Computed values

r2SCAN molecular dynamics gives the recoil ejection of SiCl from the surface of Cl-terminated Si(111) (one Cl per surface Si atom) (kick 25° from the outward normal at a random open azimuth to the group SiCl as a whole, which has 3 Si-Si bonds to the surface and whose Si lies 2.06 Å below the highest atom, 1.15 nm² cell at 0 K, one trajectory after a recoil of 9.819 eV) an outward z-displacement of SiCl at time 115.02 fs of 3.55 Å, an outward z-displacement of SiCl at time 142.56 fs of 4.04 Å, an outward z-displacement of SiCl at time 176.41 fs of 4.52 Å and an outward z-displacement of SiCl at time 214.72 fs of 5.03 Å.